DD-RSH-CAM run on inverse spinel Zn2SnO4 (P4_122), Sn-site W finished: distance between W and its nearest neighbor O in the +2 charge state = 1.81 Å, W displacement from the ideal lattice site, charge state +2 = 0.09 Å, distance between W and its nearest neighbor O in the +1 charge state = 1.83 Å, W displacement from the ideal lattice site, charge state +1 = 0.06 Å
DD-RSH-CAM run on tetragonal GeO2, Ge-site W finished: distance between W and its nearest neighbor O in the +2 charge state = 1.88 Å, W displacement from the ideal lattice site, charge state +2 = 0.00 Å, distance between W and its nearest neighbor O in the +1 charge state = 1.93 Å, W displacement from the ideal lattice site, charge state +1 = 0.00 Å
DD-RSH-CAM run on zeta-Nb2O5, W at an interstitial site finished: distance between W and its nearest neighbor O in the +2 charge state = 1.95 Å, distance between W and its nearest neighbor O in the +1 charge state = 2.02 Å, distance between W and its nearest neighbor O in the 0 charge state = 2.06 Å